Calculated properties

trigonal Fr₂KI₃ [P3̄m1]; SG4; isotropic shear modulus μ (Hill approximation): 4.27 GPa; Hill Young's modulus EH: 11.06 GPa; C11: 13.90 GPa; C12: 5.13 GPa; C13: 7.57 GPa; C33: 12.73 GPa
rhombohedral Ca₂Pt₃Sb [R3̄m], neutral Sb on the Pt site (SbPt), 24 atoms per supercell, pure elements as reference; MS2 (remark: doubtful: it includes the strain energy of another functional's geometry); ΔEf: 0.97 eV
tetragonal FeGaAl [I4mm], neutral Fe on the Ga site (FeGa), 27 atoms per supercell, pure elements as reference; AM05 (remark: doubtful: it includes the strain energy of another functional's geometry); ΔEf: 0.95 eV
monoclinic BaSrTl₄S₄ [P2/m]; r²SCAN+rVV10; calculated density: 6.498 g/cm3; ⟨dNN⟩: 2.967 Å; lattice parameter a: 7.472 Å; lattice constant b: 4.302 Å; lattice constant c: 9.637 Å; conventional unit cell angle β: 105.0 °
orthorhombic HgZnSeTe [Pmn2₁], (100) slab, 4.3 Å thick film; PBEsol; ionization potential (IP): 5.41 eV
cubic NbMnRuAl [F4̄3m]; r2SCAN; calculated energy band gap: 0.00 eV
Zr2N [I41/amd], (001) surface, 4.8 Å film; MS1; D(E) averaged from about 0.2 eV below to about 0.2 eV above EF: 0.591 states/eV per atom
monoclinic Co₂Zr₃Si₄ [C2/m]; SevenNet-0 (machine-learned potential); ΔHf: -0.87 eV/atom